* a-InGaZnO4:O_i, peroxide site, bond lengths at q = 0: O(1)–Zn 1.95 Å, O(1)–Zn 2.06 Å, O(2)–Ga 1.90 Å, O(2)–In 2.32 Å: DD-PBE0 (remark: a learned potential made the glass; not checked against measurements, and a related check on crystals missed; one site in one model) (0/2-) defect level below the bottom of the conduction band 1.13 eV, (0/2-) defect level above the top of the valence band 2.30 eV